Simulation summary

Task: estimate the r2SCAN meta-GGA result for hexagonal NpHS (P-6m2).
Answer: E_f -1.57 eV atom⁻¹

Task: estimate the r2SCAN meta-GGA result for CeIr2Si2 (P4/nmm).
Answer: number of electrons in occupied 5d states per Ce atom 2.4, occupied Ce 5d band center relative to the Fermi level -3.00 eV, number of electrons in occupied 4f states per Ce atom 1.1, occupied Ce 4f band center relative to the Fermi level -0.66 eV, number of electrons in occupied 5d states per Ir atom 8.0 and occupied Ir 5d band center relative to the Fermi level -3.45 eV

Q: What does r2SCAN+rVV10 give for Sr6N3I2Cl (P-3m1)?
A: The hull distance is 4 meV atom⁻¹, the energy of cohesion is 4.00 eV atom⁻¹, the density ρ is 4.69 g/cm^3 and the SOC-corrected formation energy is -1.475 eV atom⁻¹.

Task: estimate the r2SCAN+rVV10 result for monoclinic Cu2NiCa8 (C2/m).
Answer: interband part of Im ε(ω) at a photon energy of 3 eV 3.1 and interband part of Im ε(ω) at a photon energy of 5 eV 2.2

Task: estimate the r2SCAN meta-GGA result for rhombohedral PdZnO3 (R-3).
Answer: hull distance 27 meV atom⁻¹, energy of cohesion 3.76 eV atom⁻¹ and density ρ 6.89 g/cm^3

Task: estimate the HSE06 hybrid DFT result for monoclinic C8H13I2NO (P21).
Answer: calculated direct gap Eg^dir 3.53 eV, calculated electronic band gap Eg with SOC included 3.26 eV and calculated SOC-corrected minimum direct gap 3.26 eV

Task: estimate the r2SCAN meta-GGA result for rhombohedral MnCe3Li3Se8 (R-3m).
Answer: number of electrons in occupied 5d states per Ce atom 1.9, number of electrons in occupied 4f states per Ce atom 1.1, occupied Ce 4f band center relative to the Fermi level -0.54 eV, number of electrons in occupied 3d states per Mn atom 5.3, occupied Mn 3d band center relative to the Fermi level -3.34 eV and number of electrons in occupied 4p states per Se atom 4.7

Task: estimate the r2SCAN meta-GGA result for SrAu4Ge2 (C2/m).
Answer: E_f -0.37 eV atom⁻¹

Q: What does r2SCAN meta-GGA give for cubic Fe4MoHf (F-43m)?
A: The calculated electronic band gap Eg with SOC included is 0.00 eV.

Task: estimate the r2SCAN+rVV10 result for orthorhombic Sc2TeSe2 (Immm).
Answer: C11 101 GPa, C12 24.3 GPa, C13 26.4 GPa, C22 146 GPa, C23 24.2 GPa and C33 63.0 GPa

Task: estimate the r2SCAN meta-GGA result for monoclinic Mg3Fr2H8 (C2/m).
Answer: E_f -0.26 eV atom⁻¹

Task: estimate the r2SCAN+rVV10 result for trigonal HfGaKCl6 (P-31c).
Answer: average electron effective mass 1.50 m_0

Task: estimate the r2SCAN meta-GGA result for tetragonal PdTa2 (P4/nmm).
Answer: EFG Vzz (Pd) -9.00 ×10²¹ V/m², electric field gradient asymmetry η at the palladium nucleus 0.00, magnitude of CQ(Pd) 144 MHz and position of the highest-frequency peak in the palladium NQR spectrum 43.1 MHz

Q: What does r2SCAN+U give for AgCoF5 (C2/c)?
A: The largest sphere-integrated spin magnetisation is 3.05 μB, the average spin splitting in the highest 1 eV of occupied states is 0.021 eV, the splitting between spin-up and spin-down bands averaged over the bottom 1 eV of empty states is 0.014 eV and the E(best non-AM order) − E(best AM order) is 13 meV per magnetic atom.

Q: What does r2SCAN meta-GGA give for rhombohedral Ni8MgY3 (R3m)?
A: The shear elastic modulus is 52.5 GPa, the E is 139 GPa, the Poisson's ratio (μ) is 0.32, the density ρ is 7.25 g/cm^3, the incompressibility K is 130 GPa and the elastic anisotropy index Aᵁ is 0.27.

Task: estimate the r2SCAN meta-GGA result for tetragonal Cu2EuGe2 (I4/mmm).
Answer: average QTAIM atomic volume of Eu 18.9 Å3, average QTAIM atomic volume of Cu 14.6 Å3 and average QTAIM atomic volume of Ge 20.1 Å3

Q: What does r2SCAN meta-GGA give for orthorhombic Al3V4Ta (Pmmm)?
A: The E_f is -0.22 eV atom⁻¹.

Task: estimate the r2SCAN meta-GGA result for Pd2In2Bi (P4/mbm).
Answer: reflectivity at 450 nm 67 %, reflectivity at 550 nm 73 %, reflectivity at 633 nm 72 % and reflectivity at 650 nm 72 %

Q: What does r2SCAN meta-GGA give for tetragonal CaB2C (P42/mbc)?
A: The reflectivity at 450 nm is 25 %, the reflectivity at 550 nm is 26 %, the reflectivity at 633 nm is 31 % and the reflectivity at 650 nm is 35 %.

Task: estimate the r2SCAN+rVV10 result for rhombohedral Sn4BaSb2 (R-3m).
Answer: interband part of Im ε(ω) at a photon energy of 3 eV 18 and interband part of Im ε(ω) at a photon energy of 5 eV 3.8

Q: What does r2SCAN meta-GGA give for tetragonal Au4Ag3 (I4/mmm)?
A: The interband part of Im ε(ω) at a photon energy of 3 eV is 6.0 and the interband part of Im ε(ω) at a photon energy of 5 eV is 4.1.

Q: What does r2SCAN meta-GGA give for hexagonal In2Pd3Ca (P63/mmc)?
A: The hyperbolic bandwidth is 0.00 eV and the average imaginary part of the interband relative permittivity (800–2500 nm) is 30.

Task: estimate the r2SCAN meta-GGA result for cubic Ba2TlSbO6 (Fm-3m).
Answer: number of electrons in occupied 5s states per Sb atom 0.7, mean energy of the filled antimony 5s states measured from the valence band edge -7.49 eV, number of electrons in occupied 5p states per Sb atom 1.1, mean energy of the filled antimony 5p states measured from the valence band edge -4.13 eV, number of electrons in occupied 2p states per O atom 5.2 and mean energy of the filled oxygen 2p states measured from the valence band edge -1.62 eV

Q: What does r2SCAN+rVV10 give for rhombohedral HfTl4Te4 (R-3)?
A: The minimum Hf–Te interatomic distance is 2.84 Å and the minimum Tl–Te interatomic distance is 3.22 Å.